DFT results

formula  symmetry  case  expt.  method  remark  result
orthorhombic PbGe  Pmma, orthorhombic  -  -  r²SCAN  -  density 7.290 g/cm³; mean distance to the nearest neighbour 2.642 Å; lattice constant a 4.184 Å; lattice constant b 4.538 Å; lattice constant c 6.714 Å; mean distance from the Pb site to its 4 nearest neighbours 2.882 Å
rhombohedral SnZnSe2  R3m, rhombohedral  -  -  r²SCAN+D3(BJ)  -  volume 27.2 Å³ per atom
orthorhombic YScPdCu  Amm2, orthorhombic  -  -  PET-OMat-S (machine-learned potential)  -  formation energy -0.56 eV per atom
trigonal WMoS3Te  P3m1, trigonal  -  -  rVV10  -  lowest optical phonon at the zone centre (negative if imaginary) 26.66 cm⁻¹
orthorhombic elemental gallium  Cmcm, orthorhombic  at 12 GPa  -  GGA-PBEsol  doubtful  mean Fermi velocity 15.77 10⁵ m/s
monoclinic AuAlSe2  P2/c, monoclinic  -  -  GGA-PBEsol  doubtful  mean electronic relative permittivity 10.75; long-wavelength refractive index (mean over directions) 3.279
Cu2Bi2O2SSe  P4mm  -2.4% uniaxial strain along [001]  -  r²SCAN+D4  -  energy relative to the unstrained cell 2.381 meV/atom; uniaxial stress, positive in tension -1.790 GPa
MoNbS2Se2  P-6m2  -  -  rVV10  -  formation energy -0.89 eV per atom
monoclinic Cs2SrZn2Se4  C2/m, monoclinic  -  -  r²SCAN  doubtful  hole mass (harmonic mean over directions) 0.772 m_e
rhombohedral CaYAsS  R3m, rhombohedral  -  -  PET-OMat-S (machine-learned potential)  -  bulk modulus 60 GPa
tetragonal LaPtIrP2  I-4m2, tetragonal  -  -  SCAN  -  formation energy -0.95 eV per atom
orthorhombic Hf3SnO8  Immm, orthorhombic  -  -  HSE  -  calculated smallest direct gap 4.441 eV
hexagonal ZrTaB4  P6/mmm, hexagonal  1 + 1 superlattice  -  PET-MAD-S 1.6 (machine-learned potential)  -  volume 9.7 Å³ per atom
orthorhombic Ag2HgSnS2Se2  Fmm2, orthorhombic  -  -  DFT-LDA  -  shear modulus (Hill average) 15.44 GPa; Young's modulus (Hill average) 42.82 GPa; Poisson's ratio (Hill average) 0.386; longitudinal speed of sound in a polycrystal 3.630 km/s; transverse speed of sound in a polycrystal 1.563 km/s; elastic Debye temperature 180.2 K
stannite-type Cu2ZnSiTe4  -  -  band gap = 1.47 eV (stannite, 300 K, direct)  B3LYP  -  calculated band gap 1.26 eV
SrSb3  C2/m  -  -  r²SCAN  without LO-TO splitting  highest zone-center phonon 169 cm⁻¹
Ag2SiS3  Imm2  -  -  PET-MAD-S 1.6 (machine-learned potential)  -  volume 21.1 Å³ per atom
SrCaN2H  P-1  -  -  rVV10  doubtful: it includes the strain energy of another functional's geometry  formation energy -0.68 eV per atom
orthorhombic InGa2AlAs4  Pmm2, orthorhombic  -  -  GGA-PBEsol  -  volume 24.0 Å³ per atom
wurtz-stannite MgCu2SiS4  -  -2.4% biaxial strain in the (010) plane  unstrained MgCu2SiS4 (orthorhombic, Pmn21): band gap = 3.2 eV  GGA-PBEsol  -  calculated smallest direct gap 1.854 eV
Ta2Co  I4/mcm  -  -  r²SCAN  -  density of states within about 0.4 eV of the Fermi level 0.868 states/eV per atom; highest zone-centre vibration of the computed cell 326.6 cm⁻¹
monoclinic Ba4RhAsBrCl  P2/m, monoclinic  +2% uniaxial strain along [010], other dimensions held  -  HSE  -  calculated smallest direct gap 1.489 eV
tetragonal Ir3Si  I4/mcm, tetragonal  -  -  rSCAN  -  calculated band gap 0.00 eV
orthorhombic manganese orthostannate  Cmmm, orthorhombic  -  -  r²SCAN  -  volume 12.7 Å³ per atom
Hf2TiNbN4  P3m1  -  -  MACE-MPA-0 (machine-learned potential)  -  shear modulus (Hill average) 165.8 GPa; Young's modulus (Hill average) 416.8 GPa; elastic constant C11 534.9 GPa; elastic constant C12 172.9 GPa; elastic constant C13 161.1 GPa; elastic constant C33 511.9 GPa
tetragonal In6ZnGeN8  P-42m, tetragonal  -  -  GGA-PBEsol  -  bulk modulus 142 GPa
orthorhombic Cs2KRbAu4Se4  Imm2, orthorhombic  +1% uniaxial strain along [100]  -  r²SCAN  -  energy relative to the unstrained cell 0.378 meV/atom; uniaxial stress, positive in tension 0.345 GPa
monoclinic HfTiGeSi3  C2, monoclinic  -  -  DFT-LDA  -  density of states within about 0.2 eV of the Fermi level 0.332 states/eV per atom
orthorhombic elemental sulfur  Cmcm, orthorhombic  at 6 GPa  -  HSE06+D3  -  lowest optical phonon at the zone centre (negative if imaginary) 52.29 cm⁻¹
PdCu2In  P4/mmm  -  -  r²SCAN  -  density of states within about 0.2 eV of the Fermi level 0.370 states/eV per atom; mean Fermi velocity 7.718 10⁵ m/s; Drude plasma energy (mean over directions) 7.145 eV; Drude plasma energy (in the basal plane) 7.486 eV; Drude plasma energy (along c) 6.408 eV; resistivity times mean free path, ρλ (mean over directions) 8.812 10⁻¹⁶ Ω m²
tetragonal La2Ni  I4/mcm, tetragonal  -  -  GGA-PBEsol  -  density of states within about 0.2 eV of the Fermi level 1.116 states/eV per atom; Drude plasma energy (mean over directions) 3.430 eV; Drude plasma energy (in the basal plane) 3.283 eV; Drude plasma energy (along c) 3.705 eV; resistivity times mean free path, ρλ (mean over directions) 14.90 10⁻¹⁶ Ω m²; resistivity times mean free path, ρλ (in the basal plane) 15.91 10⁻¹⁶ Ω m²
Ca3MgO4  Cmmm  -  -  r²SCAN  -  lattice constant a 6.602 Å; lattice constant b 9.329 Å; lattice constant c 3.302 Å; density 3.406 g/cm³; mean distance to the nearest neighbour 2.299 Å; mean distance from Ca to its 6 nearest neighbours 2.357 Å